Computed values

Within r²SCAN shifted to the HSE06 gap, Li$_{2}$UZrO$_{6}$ (lithium uranium zirconium oxide) [R3, #146] is found to have a refractive index at long wavelengths of 2.08, an electronic permittivity of 4.34, a refractive index at 589 nm of 2.14, a birefringence at long wavelengths of 0.019, a birefringence at 589 nm of 0.021 and a Abbe number of 26.
C$_{8}$H$_{14}$INO$_{2}$Si [P2$_{1}$, #4] was studied in r²SCAN+rVV10 shifted to the HSE06 gap, where its refractive index at long wavelengths equals 1.71, its electronic permittivity equals 2.93, its refractive index at 589 nm equals 1.74, its birefringence at long wavelengths equals 0.134, its birefringence at 589 nm equals 0.149 and its Abbe number equals 30.
Cs2LiGdCl6 [Fm-3m] was studied in r²SCAN+rVV10 shifted to the HSE06 gap, where its refractive index at long wavelengths equals 1.68, its electronic permittivity equals 2.83, its refractive index at 589 nm equals 1.70, its Abbe number equals 54, its onset of direct absorption at 1 per μm equals 6.20 eV and its calculated onset above band gap equals 0.07 eV.
Within r²SCAN+rVV10 shifted to the HSE06 gap, Na$_{2}$CaHgSb$_{2}$ (sodium calcium mercury antimonide) [Pmc2$_{1}$, #26] is found to have a refractive index at long wavelengths of 3.61, an electronic permittivity of 13.0, a refractive index at 589 nm of 4.33, a birefringence at long wavelengths of 0.304, a birefringence at 589 nm of 0.607 and an onset of direct absorption at 1 per μm of 0.61 eV.